Simulation summary

Compound  Case  Theory  Remark  Result
a-Si2N2O  reaction Si-N + HF → Si-F + H-N of one molecule with one Si-N bond, at one 1.75 Å bond picked as typical, with the attacked Si bonded to 4 N, and the leaving N to 3 Si at angles of 109° and 121° to the bond  r2SCAN+rVV10  this method missed its lab check on reaction energies; a learned potential made the glass; the attacked bond doesn't fully break  ΔG_rxn (25 °C, each gas at 1 bar) 0.71 eV; ΔG_rxn (400 °C, each gas at 1 bar) 1.32 eV; ΔG_rxn (900 °C, each gas at 1 bar) 2.12 eV
amorphous hydrogenated silicon carbonitride (a-SiCN:H) containing 39 at.% hydrogen (Si36N22C28H54 model)  reaction Si-N + HCl → Si-Cl + H-N of one molecule with one Si-N bond, at one 1.77 Å bond picked for a low transition state, with the attacked Si bonded to 2 N and 2 C, and the leaving N to 1 H and 2 Si at angles of 116° and 118° to the bond  r2SCAN+rVV10  this method missed its lab check on reaction energies; the glass is a bond-switching model; the molecule falls apart with no barrier; the attacked bond doesn't fully break  ΔG_rxn (25 °C, each gas at 1 bar) -0.27 eV; ΔG_rxn (400 °C, each gas at 1 bar) 0.31 eV; ΔG_rxn (900 °C, each gas at 1 bar) 1.08 eV
SiBCN glass (H atomic fraction 8%, model stoichiometry Si28B24N54C8H10)  reaction Si-C + HBr → Si-Br + H-C of one molecule with one Si-C bond, at one 1.89 Å bond picked for a low transition state and as typical, with the attacked Si bonded to 2 N and 2 C, and the leaving C to 1 B and 3 Si at angles of 81°, 103° and 115° to the bond  r2SCAN+rVV10  this method missed its lab check on reaction energies; the glass is a bond-switching model; other bonds change too; this glass's gap and easiest reactions may be those of defects; the molecule splits at another bond first  ΔG_rxn (25 °C, each gas at 1 bar) 0.54 eV; ΔG_rxn (400 °C, each gas at 1 bar) 1.13 eV; ΔG_rxn (900 °C, each gas at 1 bar) 1.89 eV
porous organosilicate glass (SiCOH) with two methyl groups to three Si (modelled as Si27C18O45H54)  reaction Si-CH3 + H2 → Si-H + CH4 of one molecule with one Si-CH3 bond, at one 1.84 Å bond picked for a low transition state, with the attacked Si bonded to 3 O and 1 C, and the leaving C to 3 H and 1 Si at angles of 110°, 111° and 111° to the bond  r2SCAN+rVV10  this method missed its lab check on reaction energies; the glass is a bond-switching model  ΔrG at 25 °C and gas partial pressures of 1 bar each, with the by-product released as a gas 0.02 eV; ΔrG at 400 °C and gas partial pressures of 1 bar each, with the by-product released as a gas -0.02 eV; ΔrG at 900 °C and gas partial pressures of 1 bar each, with the by-product released as a gas -0.02 eV
amorphous SiOCN with 11% H (modelled as Si40O40N18C10H14)  reaction Si-C + HF → Si-F + H-C of one molecule with one Si-C bond, at one 1.98 Å bond picked for a low transition state, with the attacked Si bonded to 2 O, 1 N and 1 C, and the leaving C to 2 H and 2 Si at angles of 97°, 109° and 140° to the bond  r2SCAN+rVV10  this method missed its lab check on reaction energies; the glass is a bond-switching model  ΔG_rxn (25 °C, each gas at 1 bar) -2.94 eV; ΔG_rxn (400 °C, each gas at 1 bar) -2.40 eV; ΔG_rxn (900 °C, each gas at 1 bar) -1.69 eV
a-Y2O3  reaction Y-O + HF → Y-F + H-O of one molecule with one Y-O bond, at one 2.18 Å bond picked for a low product, with the attacked Y bonded to 6 O, and the leaving O to 3 Y at angles of 98° and 110° to the bond  r2SCAN+rVV10  this method missed its lab check on reaction energies; a learned potential made the glass; other bonds change too; the search is unsure in glasses with a metal; the molecule falls apart with no barrier; the attacked bond doesn't fully break  ΔG_rxn (25 °C, each gas at 1 bar) -2.04 eV; ΔG_rxn (400 °C, each gas at 1 bar) -1.47 eV; ΔG_rxn (900 °C, each gas at 1 bar) -0.73 eV
a-SiO2  reaction Si-O + H2O → Si-OH + H-O of one molecule with one Si-O bond, at one 1.63 Å bond picked for a low transition state, with the attacked Si bonded to 4 O, and the leaving O to 2 Si at an angle of 117° to the bond  r2SCAN+rVV10  this method missed its lab check on reaction energies; a learned potential made the glass; the attacked bond doesn't fully break  ΔG_rxn (25 °C, each gas at 1 bar) 0.32 eV; ΔG_rxn (400 °C, each gas at 1 bar) 0.92 eV; ΔG_rxn (900 °C, each gas at 1 bar) 1.67 eV
amorphous SiO2 with one OH group per six Si atoms (Si36O75H6 model)  reaction Si-OH + H2 → Si-H + H2O of one molecule with one Si-OH bond, at one 1.62 Å bond picked as typical, with the attacked Si bonded to 4 O, and the leaving O to 1 H and 1 Si at an angle of 124° to the bond  r2SCAN+rVV10  this method missed its lab check on reaction energies; the glass is a bond-switching model  ΔrG at 25 °C and gas partial pressures of 1 bar each, with the by-product released as a gas 1.23 eV; ΔrG at 400 °C and gas partial pressures of 1 bar each, with the by-product released as a gas 1.12 eV; ΔrG at 900 °C and gas partial pressures of 1 bar each, with the by-product released as a gas 1.03 eV